Calculated properties

| formula | space group | case | method | result |
|---|---|---|---|---|
| Ta₂Ca₂O₇ | #227 | - | PBEsol | formation energy -3.13 eV per atom |
| Hf2CN | Pmmn | (010) surface, 9.2 Å film | PBE | density of states within about 0.2 eV of the Fermi level 0.147 states/eV per atom |